{"compound": "wurtzite GaN", "system": "Pd substitutional on Ga (Pd_Ga), charge 0, spin 3/2, about C3v symmetry, nucleus: N with 4 Ga at 1.94 to 1.95 Å, 4.92 Å from the atom with the most spin, mean of 3 alike", "method": "r2SCAN on HSE06 geometries", "remark": "in a test radical the isotropic part was over 25% off the all-electron value", "¹⁴N isotropic hyperfine coupling constant [MHz]": 1.15, "¹⁴N anisotropic hyperfine constant b (A∥ = a + 2b) [MHz]": 0.32}
{"compound": "c-BN", "system": "B on the N site (B_N), charge +3, spin 1/2, about C1 symmetry, nucleus: N with 4 B at 1.48 to 1.58 Å, 2.69 Å from the atom with the most spin", "method": "PBEsol on HSE06 geometries", "remark": "this charge is never the stable one", "¹⁴N isotropic hyperfine coupling constant [MHz]": 3.25, "¹⁴N anisotropic hyperfine constant b (A∥ = a + 2b) [MHz]": 2.07, "¹⁴N NQCC [MHz]": 0.28, "N↑ − N↓ in the atom's Voronoi cell [electrons]": 0.032}
{"compound": "wurtzite AlN", "space_group": "P63mc, No. 186", "system": "C–C defect pair (C_N–C_N), charge +1, spin 1/2, about Cs symmetry, nucleus: N with 4 Al at 1.86 to 1.90 Å, 3.16 Å from the atom with the most spin, mean of 2 alike", "method": "PBEsol on HSE06 geometries", "remark": "this charge is never the stable one", "¹⁴N isotropic hyperfine coupling constant [MHz]": 4.20, "¹⁴N anisotropic hyperfine constant b (A∥ = a + 2b) [MHz]": 1.43, "¹⁴N NQCC [MHz]": -0.32, "N↑ − N↓ in the atom's Voronoi cell [electrons]": 0.027}
{"compound": "beta-Si3N4", "system": "C–Ti defect pair (C_Si–Ti_Si), charge -3, spin 1/2, about C1 symmetry, nucleus: N with 1 C at 1.43 Å, 1 Si at 1.70 Å and 1 Ti at 1.91 Å, 1.91 Å from the atom with the most spin", "method": "PBEsol on HSE06 geometries", "¹⁴N isotropic hyperfine coupling constant [MHz]": -4.92, "¹⁴N anisotropic hyperfine constant b (A∥ = a + 2b) [MHz]": -0.71, "¹⁴N NQCC [MHz]": 2.49, "N↑ − N↓ in the atom's Voronoi cell [electrons]": -0.004}
{"compound": "4H-SiC", "system": "N–Si defect pair (N_C–Si_C), 4H polytype, charge 0, spin 1/2, on the hexagonal site of C and the quasi-cubic site of C, about Cs symmetry, nucleus: N with 4 Si at 1.88 to 1.91 Å, part of the defect, 1.91 Å from the atom with the most spin", "method": "DFT-HSE06", "remark": "this charge is never the stable one", "¹⁴N isotropic hyperfine coupling constant [MHz]": 87.1, "¹⁴N anisotropic hyperfine constant b (A∥ = a + 2b) [MHz]": 0.82, "¹⁴N NQCC [MHz]": -0.88, "asymmetry of the EFG tensor": 0.78, "N↑ − N↓ in the atom's Voronoi cell [electrons]": 0.060, "net s-electron spin within the atom's projector augmented-wave sphere [electrons]": 0.026}
{"compound": "MgO", "space_group": "Fm-3m", "system": "N on O's site next to N on O's site, charge +3, spin 1/2, about C2v symmetry, nucleus: N with 1 N at 1.19 Å and 6 Mg at 2.17 to 2.54 Å, part of the defect and with the most spin", "method": "DD-PBE0 on HSE06 geometries", "¹⁴N isotropic hyperfine coupling constant [MHz]": 10.7, "¹⁴N anisotropic hyperfine constant b (A∥ = a + 2b) [MHz]": 27.1, "¹⁴N NQCC [MHz]": 3.84, "N↑ − N↓ in the atom's Voronoi cell [electrons]": 0.462}
{"compound": "tetragonal GeO2", "system": "N–N defect pair (N_O–N_O), charge +1, spin 1/2, about C1 symmetry, nucleus: N with 1 N at 1.44 Å and 3 Ge at 1.92 to 2.08 Å, part of the defect, 1.44 Å from the atom with the most spin", "method": "r2SCAN on HSE06 geometries", "remark": "this charge is never the stable one; in a test radical the isotropic part was over 25% off the all-electron value", "¹⁴N isotropic hyperfine coupling constant [MHz]": 3.80, "¹⁴N anisotropic hyperfine constant b (A∥ = a + 2b) [MHz]": 6.44}
{"compound": "C-type Y2O3", "system": "N–Si defect pair (N_O–Si_Y), charge -1, spin 1/2, on the Y site with 6 O at a mean 2.28 Å, about C1 symmetry, nucleus: N with 1 Si at 1.74 Å and 3 Y at 2.41 to 2.47 Å, part of the defect, 4.38 Å from the atom with the most spin", "method": "PBEsol on HSE06 geometries", "remark": "this charge is never the stable one", "¹⁴N isotropic hyperfine coupling constant [MHz]": 1.86, "¹⁴N anisotropic hyperfine constant b (A∥ = a + 2b) [MHz]": 0.07, "¹⁴N NQCC [MHz]": 1.19, "N↑ − N↓ in the atom's Voronoi cell [electrons]": 0.002}
{"compound": "B4 ZnO", "system": "N–S defect pair (N_O–S_O), charge +2, spin 1/2, about C1 symmetry, nucleus: N with 1 S at 1.67 Å and 3 Zn at 2.05 to 2.09 Å, part of the defect and with the most spin", "method": "DFT-HSE06", "¹⁴N isotropic hyperfine coupling constant [MHz]": 16.6, "¹⁴N anisotropic hyperfine constant b (A∥ = a + 2b) [MHz]": 22.2, "¹⁴N NQCC [MHz]": -4.93, "asymmetry of the EFG tensor": 0.28, "N↑ − N↓ in the atom's Voronoi cell [electrons]": 0.421, "net s-electron spin within the atom's projector augmented-wave sphere [electrons]": 0.011}
{"compound": "monoclinic ZrO2", "system": "N–Si defect pair (N_O–Si_Zr), charge +2, spin 1/2, on the O site with 3 Zr at a mean 2.09 Å, about C1 symmetry, nucleus: N with 1 O at 1.36 Å, 1 Si at 1.84 Å and 1 Zr at 2.24 Å, part of the defect and with the most spin", "method": "r2SCAN on HSE06 geometries", "remark": "in a test radical the isotropic part was over 25% off the all-electron value", "¹⁴N isotropic hyperfine coupling constant [MHz]": 60.6, "¹⁴N anisotropic hyperfine constant b (A∥ = a + 2b) [MHz]": 41.2}
{"compound": "HfO2", "space_group": "Pca21", "system": "C on O's site next to N on O's site, charge 0, spin 1/2, on the O site with 4 Hf at a mean 2.18 Å and the O site with 4 Hf at a mean 2.18 Å, about C1 symmetry, nucleus: N with 1 C at 1.45 Å and 4 Hf at 2.13 to 2.53 Å, part of the defect, 1.45 Å from the atom with the most spin", "method": "DFT-HSE06", "remark": "the electron may be partly the host's own", "¹⁴N isotropic hyperfine coupling constant [MHz]": 2.90, "¹⁴N anisotropic hyperfine constant b (A∥ = a + 2b) [MHz]": 7.66, "N↑ − N↓ in the atom's Voronoi cell [electrons]": 0.156, "net s-electron spin within the atom's projector augmented-wave sphere [electrons]": 0.003, "PAW-sphere p spin population of the atom [electrons]": 0.087}